{"compound": "normal Ge–Ge bond with one extra O near the interface of Ge(001) with nitrided GeO2", "system": "located in Ge, interface 2 at a distance of 1.1 Å", "method": "HISS", "remark": "one site in one model; a metastable level in HSE06; its rebonding leaves an atom further out short of a bond; the same calculation in HSE06 missed its lab check", "transition level above valence band of Ge (+2/+1) [eV]": 0.45}